DFT results

With r2SCAN+rVV10, we obtain for the band of the rock of CH3 bonded to Si (mixed with the antisymmetric Si-C stretch of CH3 bonded to Si; the 2nd highest in wavenumber of 3 such; 2 modes per cell) at the reacting site before the step O-SiMe3* + SiH(NMe2)3 → O-SiH(NMe2)2* + SiMe3(NMe2) (earlier: SiMe3(NMe2) binds at O-H and loses NMe2 as HNMe2) on hydroxylated (101) face of α-cristobalite SiO2 with 4.9 OH nm⁻² present as single silanols (cell area 1.6 nm²) (remark: such values missed their lab check in r2SCAN+rVV10) a harmonic wavenumber of the band's lowest mode of 758 cm-1 and a harmonic wavenumber of the band's highest mode of 767 cm-1. Calculations on the band of the C-C stretch of CH bonded to two C and Ru (mixed with the bend of CH bonded to two C and Ru; the 2nd highest in wavenumber of 4 such; 5 modes per cell) at the reacting site after the step Ru(EtCp)2 → C14H17Ru* + H* (Ru(EtCp)2 dissociates at a C-H bond of an ethyl's CH3) on Ir(111), with a quarter layer of O in fcc hollows (2×2) (cell area 1.0 nm²) with r2SCAN+rVV10 (remark: such values missed their lab check in r2SCAN+rVV10; the product may have lower forms) yield a harmonic wavenumber of the band's lowest mode of 1365 cm-1 and a harmonic wavenumber of the band's highest mode of 1412 cm-1. With r2SCAN+rVV10, we obtain for the band of the bend of CH bonded to two C and Ru (mixed with the C-C stretch of CH bonded to two C and Ru; the highest in wavenumber of 6 such; 2 modes per cell) at the reacting site after the step RuCp2 → Ru(C5H5)* + C5H5* on adsorbate-free Mo(110) (cell area 1.1 nm²) (remark: such values missed their lab check in r2SCAN+rVV10; the product may have lower forms) a harmonic wavenumber of the band's lowest mode of 1442 cm-1 and a harmonic wavenumber of the band's highest mode of 1448 cm-1. Calculations on the band of the bend of CH bonded to two C and Co (the 5th highest in wavenumber of 6 such; 2 modes per cell) at the reacting site after the step CoCp(CO)2 → Co(C5H5)(CO)* + CO* on adsorbate-free Rh(111) (cell area 1.0 nm²) with r2SCAN+rVV10 (remark: such values missed their lab check in r2SCAN+rVV10; the product may have lower forms) yield a harmonic wavenumber of the band's lowest mode of 920 cm-1 and a harmonic wavenumber of the band's highest mode of 934 cm-1.